Simulation summary

At the r²SCAN level, Ni6PdPt12 (R-3, #148) shows a minimum nickel–platinum bond distance d_min of 2.63 angstrom, a shortest Pt–Pt bond length of 2.64 angstrom and a minimum palladium–platinum bond distance d_min of 2.76 angstrom.

At the r²SCAN level, Ti8Al (I4/mmm, #139) shows a minimum titanium–aluminum bond distance d_min of 2.87 angstrom and a shortest Ti–Ti bond length of 2.87 angstrom.

According to r²SCAN, La3PdSi2 (Pnma) has a minimum palladium–silicon bond distance d_min of 2.63 angstrom and a minimum lanthanum–palladium bond distance d_min of 3.05 angstrom.

At the r²SCAN level, BaPtZn2Ga (Imm2) shows a minimum platinum–gallium bond distance d_min of 2.55 angstrom, a minimum platinum–zinc bond distance d_min of 2.61 angstrom and a minimum barium–zinc bond distance d_min of 3.41 angstrom.

At the r²SCAN+rVV10 level, C8H12CuN4O6V2 (P21/c, #14) shows a minimum carbon–hydrogen bond distance d_min of 1.08 angstrom, a minimum carbon–nitrogen bond distance d_min of 1.33 angstrom, a minimum vanadium–oxygen bond distance d_min of 1.61 angstrom and a minimum copper–oxygen bond distance d_min of 1.91 angstrom.

According to r²SCAN+U, MgMnSnF6 (P312) has a minimum magnesium–fluorine bond distance d_min of 1.99 angstrom, a minimum manganese–fluorine bond distance d_min of 2.12 angstrom and a minimum tin–fluorine bond distance d_min of 2.42 angstrom.

According to r²SCAN, Sc3TiCu2 (P4mm, #99) has a minimum titanium–copper bond distance d_min of 2.62 angstrom and a minimum scandium–copper bond distance d_min of 2.77 angstrom.

According to r²SCAN+U, BaMn3Cr4O12 (Im-3, #204) has a minimum manganese–oxygen bond distance d_min of 1.93 angstrom, a minimum chromium–oxygen bond distance d_min of 1.98 angstrom and a minimum barium–oxygen bond distance d_min of 2.71 angstrom.

At the r²SCAN level, AgAlSiO4 (R3c, #161) shows a minimum silicon–oxygen bond distance d_min of 1.60 angstrom, a minimum aluminum–oxygen bond distance d_min of 1.72 angstrom and a minimum silver–oxygen bond distance d_min of 2.30 angstrom.

According to r²SCAN+rVV10, Ba6Sb2AsTe (P21/c) has a minimum barium–arsenic bond distance d_min of 3.18 angstrom, a minimum barium–tellurium bond distance d_min of 3.39 angstrom and a minimum barium–antimony bond distance d_min of 3.51 angstrom.

At the r²SCAN level, HfZr2Ni3PdAs4 (Pm, #6) shows a minimum nickel–arsenic bond distance d_min of 2.32 angstrom, a minimum palladium–arsenic bond distance d_min of 2.55 angstrom, a minimum zirconium–arsenic bond distance d_min of 2.66 angstrom and a minimum hafnium–arsenic bond distance d_min of 2.73 angstrom.

At the r²SCAN+rVV10 level, CsIn2PuCl6 (P1, #1) shows a minimum plutonium–chlorine bond distance d_min of 2.72 angstrom, a minimum indium–chlorine bond distance d_min of 2.83 angstrom and a minimum cesium–chlorine bond distance d_min of 3.33 angstrom.

According to r²SCAN, Gd2UN4 (Pbam, #55) has a minimum uranium–nitrogen bond distance d_min of 2.06 angstrom and a minimum gadolinium–nitrogen bond distance d_min of 2.35 angstrom.

According to r²SCAN, Cu5Sn (C2/m, #12) has a shortest Cu–Cu bond length of 2.50 angstrom and a minimum copper–tin bond distance d_min of 2.64 angstrom.

At the r²SCAN level, Ti10Sn6B (P-31m, #162) shows a minimum titanium–boron bond distance d_min of 2.28 angstrom, a shortest Ti–Ti bond length of 2.73 angstrom and a minimum titanium–tin bond distance d_min of 2.77 angstrom.

At the r²SCAN level, Ba3ScPu2O9 (P-3m1, #164) shows a minimum scandium–oxygen bond distance d_min of 2.11 angstrom, a minimum plutonium–oxygen bond distance d_min of 2.14 angstrom and a minimum barium–oxygen bond distance d_min of 2.96 angstrom.

At the r²SCAN+rVV10 level, C5H4BaN2O5 (P-1, #2) shows a minimum oxygen–hydrogen bond distance d_min of 0.97 angstrom, a minimum nitrogen–hydrogen bond distance d_min of 1.03 angstrom, a minimum carbon–hydrogen bond distance d_min of 1.08 angstrom, a minimum carbon–oxygen bond distance d_min of 1.25 angstrom, a shortest N–N bond length of 1.33 angstrom and a minimum carbon–nitrogen bond distance d_min of 1.35 angstrom.

According to r²SCAN, AuGeS (Pca21) has a minimum germanium–sulfur bond distance d_min of 2.30 angstrom and a minimum gold–germanium bond distance d_min of 2.54 angstrom.

According to r²SCAN+rVV10, Mn3Pd2Te8 (C2/m, #12) has a minimum manganese–tellurium bond distance d_min of 2.71 angstrom and a minimum palladium–tellurium bond distance d_min of 2.71 angstrom.

At the r²SCAN level, Ca5Ni2Sb (I4/mcm) shows a shortest Ni–Ni bond length of 2.27 angstrom, a minimum calcium–nickel bond distance d_min of 2.97 angstrom and a minimum calcium–antimony bond distance d_min of 3.30 angstrom.

At the r²SCAN level, FeNi5Zn2 (I4/mmm, #139) shows a minimum iron–nickel bond distance d_min of 2.46 angstrom, a shortest Ni–Ni bond length of 2.46 angstrom and a minimum nickel–zinc bond distance d_min of 2.52 angstrom.

According to r²SCAN, Ag2CuGaF6 (P21/c) has a minimum gallium–fluorine bond distance d_min of 1.89 angstrom, a minimum copper–fluorine bond distance d_min of 2.11 angstrom and a minimum silver–fluorine bond distance d_min of 2.41 angstrom.

At the r²SCAN+rVV10 level, AgGeTe4 (P21/m, #11) shows a minimum germanium–tellurium bond distance d_min of 2.72 angstrom and a minimum silver–tellurium bond distance d_min of 2.77 angstrom.

At the r²SCAN+rVV10 level, RbCrP2Se4S3 (C2, #5) shows a minimum phosphorus–sulfur bond distance d_min of 2.02 angstrom, a minimum phosphorus–selenium bond distance d_min of 2.18 angstrom, a minimum chromium–sulfur bond distance d_min of 2.43 angstrom and a minimum rubidium–sulfur bond distance d_min of 3.46 angstrom.